DFT results

| formula | space group | functional | remark | phonon-limited electron mean free path at 295 K along the a axis, calculated as ρλ divided by the phonon-limited resistivity [nm] | b-axis electron mean free path at 295 K, ρλ/ρph [nm] | c-axis electron mean free path at 295 K, ρλ/ρph [nm] | current-weighted electron mean free path along the a axis at 295 K [nm] | current-weighted electron mean free path along the b axis at 295 K [nm] | λe along c (current-weighted, T = 295 K) [nm] |
|---|---|---|---|---|---|---|---|---|---|
| Pd3Be | Cmcm | PBEsol + Boltzmann transport | the same calculation in r2SCAN missed its lab check | 21.5 | 17.9 | 15.7 | 23.3 | 19.1 | 16.9 |